DFT results

H-covered Ge(100)-(2×1) at 1 ML (one H per dimer atom), reaction Ge-H* + Ti(NMe2)4 → Ge-NMe2* + TiH(NMe2)3 (ligand's swap with surface hydrogen), 1.28 nm² simulation cell by r²SCAN+rVV10 -> new Ge-N bond length in the product 1.86 Å